r2SCAN meta-GGA run on Ti2AlC–aluminum nitride (0001) interface finished: interface energy = -0.10 J/m^2
r2SCAN meta-GGA run on tungsten disilicide–diamond (110) interface finished: interface energy = 5.00 J/m^2
r2SCAN meta-GGA run on silver–aluminum antimonide (110) interface finished: interface energy = 0.69 J/m^2
r2SCAN meta-GGA run on WN on Si(110) finished: interface energy = -1.43 J/m^2
r2SCAN meta-GGA run on osmium–α-Ga2O3 (11-20) interface finished: interface energy = 3.38 J/m^2
r2SCAN meta-GGA run on Mo3Ga–silicon (111) interface finished: interface energy = 0.85 J/m^2
r2SCAN meta-GGA run on HfSn–AlGaN2 (10-10) interface finished: interface energy = 0.37 J/m^2
r2SCAN meta-GGA run on Pt3Sn–4H-SiC (000-1) interface finished: interface energy = -0.05 J/m^2